| formula | symmetry | method | highest Γ-point phonon frequency including LO–TO splitting [1/cm] |
|---|---|---|---|
| Ca₂Fe₇O₁₁ | C2/m | r2SCAN, with HSE06's ε∞ | 734 |
| Mn₂Mo₃O₈ | P6₃mc | r2SCAN, with HSE06's ε∞ | 813 |
| CaYO₂(O₂) | Cm | r2SCAN, with HSE06's ε∞ | 1199 |
| HfW₂O₈ | C2/m | r²SCAN | 1034 |
| TiW₂O₈ | C2/m | r²SCAN | 1035 |
| PuNbO₄ | C2/c | r2SCAN, with HSE06's ε∞ | 823 |
| Gd₃AlO₆ | Cmc2₁ | r2SCAN, with HSE06's ε∞ | 790 |
| GdNbO₄ | I4₁/a | r2SCAN, with HSE06's ε∞ | 838 |
| inverse trirutile Cr₂WO₆ | P4₂/mnm | r2SCAN, with HSE06's ε∞ | 848 |